Simulation summary

Calculations on CrB-type VB (space group Cmcm) ([010] axis strained uniaxially by -0.8%) with PET-OMAD-S (machine-learned potential) yield a strain energy of 0.943 meV/atom and a uniaxial stress (tension positive) of -4.404 GPa.